Ga<sub>5</sub>H<sub>9</sub> in I4mm, at 2 GPa / HSE06+D3 (remark: doubtful: two programs disagree under rev-vdW-DF2) / c-axis length 5.692 Å